First-principles data

Q: What does hybrid DFT (HSE06) give for a slab cut parallel to the (10-10) plane of Hf6Sn2Ge (roughly 13 angstroms thick, using the ordered phase's crystallographic axes, outermost tin atoms replaced by lead)?
A: The calculated bandgap is 0.00 eV.